DFT results

Task: estimate the r²SCAN+U result for Na2Li2NiF6 (No. 162).
Answer: VB effective density of states at 300 K 4e+21 cm⁻³, separation of the two highest valence bands in the VBM spin channel 0.00 eV and energy distance to the opposite-spin VBM 0.13 eV